Computed values

We ran r²SCAN on Nb8Ba5TlKO26 (space group P4/mmm) and found that its volume is 15.6 Å³ per atom.